Relaxed structures from a DFT study of Ge on C's site at the 90° Shockley partial in C (Fd-3m)

They can include metastable forms and reference structures, such as a clean host or a free molecule. Learned potentials proposed many of the starting structures, and made any amorphous part.

The defect in the dipole's cell (C575Ge), relaxed in r2SCAN:
576
Lattice="12.3639 -12.4029 0.0097 13.8274 12.4029 -0.0127 0 0 10.0687" pbc="T T T"
C 12.933 -10.57 0.014
C 14.342 -10.037 0.017
C 9.914 -8.52 0.006
C 14.28 -8.492 0.012
C 11.365 -7.991 0.011
C 15.703 -7.961 0.009
C 11.343 -6.436 0.009
C 15.689 -6.435 0.007
C 12.801 -5.923 0.008
C 12.82 -4.378 0.008
C 17.146 -4.411 0.007
C 14.285 -3.873 0.006
C 18.593 -3.928 0.018
C 5.399 -3.841 0.002
C 9.899 -3.836 0.005
C 18.627 -2.4 0.026
C 9.961 -2.284 0.007
C 14.353 -2.33 0.004
C 2.361 -1.814 0.015
C 11.478 -1.787 0.006
C 2.198 -0.247 0.032
C 11.629 -0.243 0.016
C 0.712 0.262 0.014
C 4.982 0.318 0.046
C 13.114 0.26 0.003
C 13.25 1.806 0.005
C 4.836 1.893 0.007
C 8.998 1.93 0.018
C 19.187 2.215 0.019
C 14.737 2.312 0
C 10.43 2.377 0.006
C 19.25 3.823 0.016
C 10.486 3.902 0.005
C 14.812 3.858 0.001
C 11.932 4.394 0.003
C 16.296 4.365 0.001
C 7.638 5.946 -0.002
C 11.955 5.925 0.002
C 16.315 5.922 0.001
C 9.08 6.435 0.011
C 13.4 6.439 0
C 17.785 6.447 0.002
C 9.076 7.944 0.024
C 13.384 7.979 -0.002
C 17.766 8.013 -0.003
C 10.502 8.459 -0.003
C 14.822 8.504 -0.002
C 14.759 10.05 -0.003
C 20.073 -1.938 0.114
C 8.776 0.448 0.173
C 20.39 -0.457 0.405
C 7.274 0.459 0.843
C 21.911 -0.444 1.084
C 6.948 1.945 1.139
C 7.662 -3.808 1.234
C 7.674 -2.229 1.203
C 9.265 -1.737 1.249
C 18.064 -0.35 1.233
C 15.289 0.239 1.24
C 24.745 0.234 1.246
C 8.328 2.476 1.248
C 5.483 4.459 1.231
C 10.763 -10.598 1.269
C 12.183 -10.055 1.273
C 12.109 -8.506 1.27
C 16.427 -8.469 1.261
C 9.156 -7.983 1.269
C 13.545 -7.982 1.27
C 9.146 -6.423 1.265
C 13.526 -6.44 1.267
C 17.842 -6.439 1.255
C 19.285 -5.956 1.265
C 6.172 -5.923 1.27
C 10.61 -5.91 1.268
C 14.97 -5.926 1.266
C 19.291 -4.457 1.276
C 10.624 -4.356 1.267
C 14.99 -4.393 1.265
C 6.166 -4.338 1.26
C 20.722 -3.969 1.313
C 12.106 -3.855 1.267
C 16.44 -3.898 1.264
C 16.496 -2.365 1.261
C 3.13 -2.32 1.275
C 12.173 -2.311 1.268
C 17.939 -1.894 1.268
C 22.118 -1.944 1.26
C 4.589 -1.758 1.283
C 13.661 -1.807 1.263
C 13.795 -0.263 1.256
C 4.437 -0.198 1.343
C 9.517 -0.188 1.312
C 2.894 0.293 1.304
C 10.974 0.283 1.283
C 19.69 1.616 1.339
C 11.101 1.832 1.269
C 15.438 1.784 1.254
C 2.718 1.856 1.269
Ge 21.461 2.169 1.26
C 12.564 2.329 1.265
C 16.957 2.276 1.256
C 4.104 2.404 1.259
C 17.021 3.837 1.26
C 12.635 3.871 1.262
C 8.347 3.96 1.258
C 21.481 4.01 1.258
C 18.517 4.345 1.273
C 9.785 4.425 1.262
C 14.1 4.379 1.26
C 9.8 5.936 1.267
C 14.124 5.924 1.259
C 18.527 5.931 1.264
C 11.237 6.439 1.262
C 15.584 6.441 1.259
C 11.225 7.964 1.261
C 15.565 7.994 1.258
C 12.651 8.488 1.257
C 17.019 8.529 1.258
C 12.595 10.025 1.251
C 14.005 10.563 1.254
C 13.858 12.133 1.253
C 20.718 -2.472 1.35
C 19.483 0.117 1.46
C 7.372 -0.156 2.317
C 6.208 2.471 2.435
C 12.935 -10.57 2.533
C 14.343 -10.035 2.534
C 9.911 -8.522 2.532
C 14.28 -8.494 2.528
C 11.364 -7.992 2.528
C 15.702 -7.968 2.524
C 6.906 -6.433 2.545
C 11.342 -6.437 2.527
C 15.687 -6.442 2.523
C 8.394 -5.909 2.525
C 12.801 -5.924 2.526
C 17.123 -5.939 2.518
C 12.82 -4.379 2.525
C 17.136 -4.43 2.523
C 8.397 -4.331 2.513
C 18.574 -3.966 2.528
C 14.284 -3.874 2.524
C 5.431 -3.812 2.524
C 9.894 -3.83 2.526
C 18.59 -2.483 2.537
C 22.828 -2.409 2.528
C 9.945 -2.274 2.531
C 14.351 -2.332 2.521
C 5.389 -2.216 2.515
C 2.353 -1.817 2.529
C 11.472 -1.784 2.532
C 15.812 -1.838 2.518
C 7.021 -1.694 2.451
C 15.934 -0.289 2.506
C 24.057 -0.312 2.492
C 2.192 -0.247 2.538
C 11.622 -0.242 2.546
C 17.386 0.179 2.48
C 22.545 0.171 2.49
C 0.716 0.262 2.522
C 13.117 0.261 2.53
C 13.253 1.806 2.523
C 4.811 1.943 2.526
C 8.967 1.879 2.517
C 14.741 2.311 2.519
C 23.845 2.314 2.545
C 10.416 2.354 2.524
C 19.246 3.82 2.548
C 10.477 3.891 2.521
C 14.814 3.859 2.519
C 6.204 3.967 2.472
C 11.929 4.388 2.52
C 16.298 4.365 2.519
C 20.746 4.403 2.537
C 7.633 4.455 2.509
C 11.952 5.922 2.519
C 16.318 5.926 2.518
C 7.639 5.953 2.52
C 9.082 6.436 2.53
C 13.399 6.437 2.518
C 17.792 6.453 2.52
C 9.079 7.941 2.545
C 13.382 7.977 2.516
C 17.776 8.029 2.515
C 10.501 8.465 2.524
C 14.819 8.502 2.515
C 14.755 10.048 2.513
C 11.858 10.536 2.51
C 19.972 -1.951 2.647
C 8.823 0.319 2.553
C 17.619 1.739 2.555
C 19.173 2.218 2.596
C 5.031 0.446 2.698
C 22.469 1.696 2.672
C 19.636 -0.469 2.942
C 6.522 0.455 3.376
C 18.136 -0.455 3.616
C 6.851 1.934 3.67
C 10.782 -10.587 3.798
C 12.195 -10.053 3.799
C 12.113 -8.505 3.79
C 16.425 -8.464 3.788
C 9.163 -8.005 3.79
C 13.547 -7.981 3.787
C 9.138 -6.437 3.783
C 13.526 -6.44 3.785
C 17.844 -6.439 3.774
C 19.285 -5.95 3.787
C 6.172 -5.92 3.793
C 10.608 -5.919 3.784
C 14.97 -5.928 3.783
C 10.622 -4.362 3.783
C 14.989 -4.398 3.783
C 19.291 -4.449 3.796
C 6.165 -4.34 3.784
C 20.725 -3.961 3.819
C 12.106 -3.858 3.783
C 16.435 -3.906 3.781
C 7.657 -3.808 3.771
C 16.486 -2.382 3.78
C 3.12 -2.329 3.781
C 12.175 -2.314 3.785
C 7.667 -2.225 3.752
C 17.919 -1.937 3.769
C 22.091 -1.906 3.784
C 4.558 -1.76 3.779
C 13.663 -1.808 3.781
C 9.226 -1.737 3.809
C 13.798 -0.263 3.784
C 21.953 -0.342 3.752
C 4.289 -0.19 3.84
C 15.281 0.24 3.772
C 24.751 0.241 3.76
C 2.844 0.287 3.806
C 10.924 0.29 3.818
C 11.092 1.832 3.788
C 15.428 1.787 3.785
C 2.713 1.859 3.787
C 12.562 2.327 3.781
C 16.935 2.285 3.787
C 21.608 2.28 3.838
C 4.104 2.42 3.786
C 8.292 2.395 3.758
C 17.016 3.842 3.783
C 8.33 3.923 3.767
C 12.634 3.87 3.779
C 21.531 3.855 3.785
C 9.775 4.407 3.778
C 14.1 4.378 3.778
C 18.516 4.35 3.792
C 5.486 4.455 3.752
C 9.794 5.926 3.784
C 14.124 5.923 3.777
C 18.526 5.932 3.783
C 11.235 6.431 3.778
C 15.583 6.439 3.776
C 11.225 7.956 3.777
C 15.564 7.991 3.774
C 12.65 8.487 3.774
C 17.015 8.524 3.773
C 12.595 10.029 3.77
C 14.008 10.564 3.771
C 13.867 12.134 3.764
C 20.714 -2.458 3.853
C 9.371 -0.192 3.858
C 20.124 1.712 3.863
C 20.495 0.169 3.983
C 6.429 -0.175 4.83
C 9.915 -8.522 5.049
C 14.282 -8.491 5.047
C 11.367 -7.991 5.047
C 15.704 -7.96 5.043
C 6.918 -6.456 5.047
C 11.342 -6.438 5.044
C 15.69 -6.434 5.042
C 8.394 -5.922 5.039
C 12.8 -5.923 5.044
C 17.13 -5.929 5.036
C 12.82 -4.378 5.043
C 17.147 -4.411 5.041
C 8.401 -4.344 5.028
C 14.286 -3.873 5.041
C 5.399 -3.841 5.04
C 9.898 -3.84 5.04
C 22.826 -2.428 5.036
C 5.342 -2.287 5.029
C 9.96 -2.286 5.043
C 14.354 -2.33 5.039
C 11.477 -1.788 5.041
C 15.825 -1.836 5.033
C 6.797 -1.721 4.963
C 15.99 -0.293 5.003
C 24.092 -0.291 5.016
C 17.544 0.189 4.964
C 22.641 0.183 4.989
C 13.113 0.26 5.038
C 17.686 1.736 5.013
C 13.249 1.805 5.041
C 4.837 1.894 5.041
C 14.735 2.312 5.038
C 23.819 2.329 5.046
C 10.43 2.377 5.041
C 6.21 2.451 4.967
C 19.265 3.813 5.048
C 10.485 3.902 5.039
C 14.812 3.858 5.038
C 6.199 3.956 5.001
C 7.632 4.444 5.023
C 11.932 4.394 5.037
C 16.297 4.365 5.039
C 20.756 4.354 5.04
C 7.638 5.946 5.032
C 11.955 5.925 5.037
C 16.316 5.922 5.037
C 9.08 6.435 5.045
C 13.4 6.439 5.035
C 17.786 6.445 5.039
C 13.384 7.979 5.033
C 17.766 8.012 5.033
C 10.503 8.458 5.032
C 14.821 8.504 5.033
C 14.758 10.051 5.033
C 11.857 10.538 5.025
C 12.939 -10.568 5.054
C 14.346 -10.036 5.054
C 18.593 -3.927 5.053
C 18.629 -2.399 5.062
C 20.073 -1.939 5.149
C 2.361 -1.814 5.05
C 2.2 -0.247 5.068
C 11.628 -0.244 5.052
C 0.715 0.263 5.052
C 4.982 0.319 5.08
C 22.368 1.762 5.07
C 8.998 1.93 5.052
C 19.254 2.225 5.069
C 9.075 7.943 5.058
C 8.776 0.449 5.208
C 20.401 -0.46 5.442
C 7.274 0.46 5.877
C 21.898 -0.454 6.125
C 7.674 -2.229 6.238
C 6.948 1.945 6.173
C 10.759 -10.587 6.304
C 12.186 -10.051 6.307
C 12.113 -8.504 6.305
C 16.428 -8.469 6.296
C 9.151 -8.024 6.304
C 13.548 -7.98 6.304
C 9.13 -6.447 6.3
C 13.527 -6.438 6.302
C 17.843 -6.439 6.289
C 19.285 -5.957 6.3
C 6.178 -5.934 6.304
C 10.604 -5.924 6.302
C 14.972 -5.924 6.3
C 19.291 -4.458 6.311
C 10.619 -4.363 6.301
C 14.993 -4.391 6.299
C 6.168 -4.342 6.294
C 20.721 -3.971 6.348
C 12.104 -3.859 6.302
C 16.444 -3.894 6.298
C 7.662 -3.81 6.268
C 16.503 -2.357 6.295
C 3.13 -2.32 6.309
C 12.171 -2.313 6.302
C 22.117 -1.951 6.294
C 17.954 -1.883 6.303
C 4.589 -1.757 6.317
C 13.661 -1.808 6.297
C 9.264 -1.738 6.284
C 13.796 -0.264 6.29
C 18.095 -0.323 6.266
C 9.516 -0.188 6.346
C 15.292 0.239 6.274
C 24.745 0.242 6.282
C 2.897 0.293 6.338
C 10.973 0.283 6.317
C 11.1 1.832 6.303
C 15.442 1.783 6.288
C 2.722 1.856 6.303
C 21.542 2.219 6.303
C 12.562 2.329 6.299
C 16.972 2.274 6.29
C 4.107 2.404 6.294
C 8.328 2.476 6.283
C 17.028 3.834 6.294
C 21.494 3.821 6.295
C 12.634 3.871 6.297
C 8.347 3.96 6.292
C 18.527 4.338 6.307
C 9.785 4.425 6.297
C 14.1 4.379 6.295
C 5.483 4.459 6.265
C 9.8 5.935 6.302
C 14.124 5.924 6.294
C 18.532 5.925 6.298
C 11.237 6.438 6.296
C 15.584 6.441 6.293
C 11.225 7.962 6.295
C 15.565 7.994 6.292
C 12.65 8.489 6.291
C 17.02 8.529 6.292
C 12.592 10.03 6.285
C 14.004 10.565 6.288
C 13.859 12.136 6.288
C 20.717 -2.476 6.385
C 4.438 -0.197 6.377
C 19.898 1.693 6.368
C 19.549 0.153 6.501
C 7.371 -0.156 7.351
C 8.396 -4.335 7.545
C 5.389 -2.216 7.548
C 7.021 -1.694 7.484
C 15.942 -0.287 7.536
C 24.043 -0.298 7.513
C 17.4 0.185 7.507
C 22.49 0.189 7.468
C 22.336 1.76 7.511
C 14.74 2.311 7.55
C 23.81 2.32 7.538
C 6.208 2.471 7.47
C 6.204 3.966 7.507
C 7.633 4.454 7.543
C 13.382 7.977 7.549
C 17.777 8.029 7.548
C 14.819 8.502 7.549
C 14.755 10.048 7.546
C 11.852 10.541 7.54
C 12.941 -10.568 7.561
C 14.347 -10.034 7.566
C 9.911 -8.527 7.559
C 14.282 -8.493 7.562
C 11.365 -7.994 7.561
C 15.704 -7.967 7.559
C 6.917 -6.457 7.56
C 11.341 -6.44 7.56
C 15.689 -6.442 7.558
C 8.392 -5.919 7.554
C 12.8 -5.925 7.56
C 17.124 -5.939 7.552
C 12.82 -4.38 7.559
C 17.137 -4.429 7.557
C 18.576 -3.964 7.561
C 14.285 -3.873 7.557
C 5.431 -3.811 7.555
C 9.892 -3.833 7.56
C 18.593 -2.48 7.571
C 22.826 -2.414 7.558
C 9.944 -2.275 7.564
C 14.353 -2.332 7.554
C 2.353 -1.817 7.562
C 11.471 -1.785 7.566
C 15.816 -1.835 7.55
C 2.194 -0.246 7.571
C 11.622 -0.242 7.58
C 0.72 0.263 7.554
C 8.823 0.319 7.587
C 13.117 0.261 7.563
C 17.648 1.736 7.569
C 13.252 1.806 7.556
C 4.812 1.943 7.56
C 8.966 1.879 7.551
C 19.246 2.23 7.614
C 10.415 2.354 7.558
C 19.261 3.813 7.586
C 10.477 3.891 7.556
C 14.815 3.858 7.551
C 11.928 4.388 7.555
C 16.3 4.365 7.551
C 20.756 4.351 7.558
C 11.952 5.921 7.554
C 16.319 5.926 7.55
C 7.639 5.953 7.554
C 9.082 6.435 7.565
C 13.399 6.436 7.552
C 17.793 6.451 7.552
C 9.078 7.939 7.579
C 10.501 8.463 7.557
C 19.975 -1.95 7.68
C 5.032 0.447 7.732
C 19.647 -0.464 7.975
C 6.522 0.455 8.411
C 18.138 -0.452 8.646
C 6.851 1.934 8.705
C 10.781 -10.588 8.803
C 12.194 -10.054 8.811
C 12.113 -8.505 8.819
C 16.425 -8.464 8.823
C 9.163 -8.005 8.817
C 13.547 -7.981 8.82
C 9.138 -6.437 8.814
C 13.526 -6.44 8.819
C 17.844 -6.439 8.809
C 19.285 -5.951 8.822
C 6.172 -5.919 8.812
C 10.608 -5.919 8.817
C 14.97 -5.928 8.817
C 10.622 -4.362 8.816
C 14.989 -4.397 8.816
C 19.291 -4.449 8.83
C 6.165 -4.339 8.808
C 12.106 -3.858 8.817
C 16.435 -3.905 8.814
C 7.657 -3.808 8.802
C 16.487 -2.381 8.813
C 3.12 -2.329 8.815
C 12.175 -2.313 8.818
C 7.667 -2.225 8.785
C 17.921 -1.935 8.801
C 22.09 -1.908 8.806
C 4.558 -1.76 8.812
C 13.663 -1.808 8.814
C 9.225 -1.737 8.843
C 13.799 -0.263 8.815
C 21.948 -0.346 8.758
C 15.282 0.24 8.801
C 24.75 0.239 8.781
C 2.845 0.287 8.84
C 11.092 1.832 8.822
C 15.43 1.787 8.808
C 2.713 1.859 8.82
C 12.562 2.327 8.815
C 16.938 2.284 8.804
C 21.608 2.28 8.777
C 4.104 2.42 8.821
C 8.292 2.395 8.793
C 17.017 3.842 8.811
C 8.33 3.923 8.802
C 12.634 3.87 8.813
C 21.531 3.856 8.81
C 9.775 4.407 8.813
C 14.1 4.377 8.811
C 18.517 4.351 8.824
C 5.486 4.455 8.786
C 9.794 5.926 8.818
C 14.124 5.922 8.81
C 18.526 5.933 8.813
C 11.235 6.431 8.812
C 15.583 6.439 8.809
C 11.225 7.956 8.81
C 15.564 7.991 8.807
C 12.65 8.487 8.806
C 17.015 8.524 8.806
C 12.596 10.028 8.8
C 14.009 10.564 8.802
C 13.867 12.133 8.791
C 20.724 -3.962 8.853
C 20.714 -2.459 8.885
C 4.289 -0.191 8.874
C 9.37 -0.192 8.891
C 10.924 0.29 8.852
C 20.122 1.715 8.883
C 20.495 0.17 9.02
C 6.429 -0.176 9.865
C 22.493 1.687 9.913
C 6.797 -1.721 9.996
C 15.984 -0.294 10.034
C 24.105 -0.311 10.036
C 17.529 0.184 9.994
C 22.671 0.153 9.97
C 17.659 1.737 10.028
C 23.853 2.319 10.04
C 6.209 2.451 10.002
C 6.199 3.956 10.035
C 6.907 -6.43 10.062
C 8.396 -5.912 10.068
C 17.13 -5.93 10.07
C 8.402 -4.34 10.06
C 22.827 -2.426 10.066
C 5.341 -2.288 10.062
C 15.822 -1.837 10.065
C 7.632 4.444 10.058
C 20.745 4.409 10.06
C 11.863 10.531 10.055
